rev-vdW-DF2 gives GaN (space group Fmm2) (remark: doubtful) a lowest optical phonon at the zone centre (negative if imaginary) of 27.62 cm⁻¹.

PBEsol gives SrTiO3 (space group P4mm) (at 1.5 GPa) (remark: doubtful) a lowest optical phonon at the zone centre (negative if imaginary) of 22.32 cm⁻¹.